Computed values

excess Sr atom in a SiC:H dielectric with 42% H, mean over cells' lowest sites; r2SCAN+rVV10 on r2SCAN geometries (remark: not checked against measurements; the glass is a bond-switching model; a charge between them is left out, as it didn't stay on the guest); E(2+/0) - E_VBM: 0.95 eV
rutile SnO2 (space group P42/mnm), Pt on Sn's site, net spin 1 μB at charge +1 and 0 μB at charge 0; HSE06; E(+/0) - E_VBM: 0.82 eV; E_CBM - E(+/0): 2.04 eV
4H-SiC (space group P63mc), vanadium (V, which isn't a vacancy) on Si's site next to interstitial H, on the hexagonal site of Si, net spin 2 μB at charge 0 and 1 μB at charge -1, in a metastable form at charge 0; r2SCAN (remark: this method missed its lab check); E(0/-) - E_VBM: 1.44 eV; E_CBM - E(0/-): 1.17 eV
cubic Sc2O3 (space group Ia-3), Al on Sc's site next to F on O's site, in its lowest form at each charge; r2SCAN (remark: one charge would lose its carrier to a band; not checked against measurements); E(+/0) - E_VBM: 4.45 eV; ∂(ε(+1/0) − E_VBM)/∂P: 8 meV/GPa; pressure derivative of the (+1/0) level depth below the conduction-band minimum: 1 meV/GPa
zinc-blende GaSb (space group F-43m), vacancy of Ga, in its lowest form at each charge; r2SCAN (remark: the spin is unsure; not checked against measurements); E(-/2-) - E_VBM: 0.16 eV; ∂(ε(-1/-2) − E_VBM)/∂P: 4 meV/GPa; pressure derivative of the (-1/-2) level depth below the conduction-band minimum: 138 meV/GPa
ordered GeSe0.25S0.75 (space group P-1, No. 2), carbon replacing sulfur, an ordered alloy, on the 2i site with 3 Ge neighbours at a mean 2.43 Å; HSE06 (remark: a charge may not be stable); E(4+/0) - E_VBM: 0.05 eV; E_CBM - E(4+/0): 1.59 eV; E(0/-) - E_VBM: 0.32 eV; E_CBM - E(0/-): 1.32 eV; E(-/2-) - E_VBM: 0.44 eV; E_CBM - E(-/2-): 1.19 eV
monoclinic hafnia (space group P2_1/c, No. 14), molybdenum at an interstitial site; DD-RSH-CAM (remark: a lower state may be missing; less sure for a partly filled d or f shell; this method missed its lab check); E(0/-) - E_VBM: 5.98 eV; E_CBM - E(0/-): 0.86 eV
Ag on Mo's site in free-standing monolayer 2H-MoSe2; r2SCAN+rVV10 + SOC (remark: such values missed their lab check); E(-/2-) - E_VBM: 1.89 eV; E_CBM - E(-/2-): -0.43 eV; vacuum-referenced (-1/-2) charge transition level: -3.59 eV